| formula | symmetry | system | functional | remark | electron effective mass [m_e] |
|---|---|---|---|---|---|
| CS14 | R-3m, rhombohedral | under 2 GPa pressure | r2SCAN+D3(BJ) | doubtful | 0.51 |